Computed values

1. methylated amorphous SiO2 with 2.8 Si-CH3/nm² and 1.4 OH/nm² (model of SiOCH), reaction OH* + APTES → C9H22NO3Si* + H2O (APTES = (3-aminopropyl)triethoxysilane), 10 Pa gas pressure, 1.45 nm² cell: transition-state theory on r2SCAN+rVV10 (remark: this method missed its lab check on sticking probabilities; one patch of a glass that a learned potential made; the slab may have a lower form; with estimated vibrations) log10 of the site-normalised net rate (s⁻¹) at 150 °C, parallel reactions not considered -8.9, log10 of the site-normalised net rate (s⁻¹) at 250 °C, parallel reactions not considered -8.3, log10 of the site-normalised net rate (s⁻¹) at 350 °C, parallel reactions not considered -7.9, log10 of the site-normalised net rate (s⁻¹) at 450 °C, parallel reactions not considered -7.6